r²SCAN run on eta2-CuAl [C2/m] finished: mean Bader basin volume V_Bader of Cu = 18.3 Å³, mean Bader basin volume V_Bader of Al = 9.0 Å³
r2SCAN+U run on TlV2(P2O7)2 [P-1] finished: Curie temperature = 17 K, mean-field ordering temperature = 24 K, Curie–Weiss temperature = 20 K, energy span of the magnon dispersion = 16 meV, magnon stiffness = 34 meV Å², micromagnetic exchange stiffness = 0.15 pJ/m